Calculated properties

Ge6TeSe5 [Cm, monoclinic] | r2SCAN | formation energy -0.14 eV/atom
(010)-oriented TaNbMnB4 surface [Imm2, orthorhombic], 4.8 Å film | r2SCAN | calculated band gap 0.00 eV